[transition-state theory on ωB97M-V//r2SCAN+rVV10] amorphous HfO2 with 6.7 F per nm², reaction HfCl4 → HfCl4* (between the inhibitors) at a full inhibitor layer of aniline (bound by aniline → aniline*; 3.3 per nm²), less one molecule per cell,, 1.19 nm² cell, gas at 10 Pa (remark: not checked against measurements; a lower path may exist; from a constrained structure, not a true saddle; one patch of a glass that a learned potential made; the slab has a lower form; the top may be a constrained point on the way into the layer; with estimated vibrations): decadic logarithm of the rate coefficient in s⁻¹ for reaction out of the adsorbed state at 250 °C = 6.4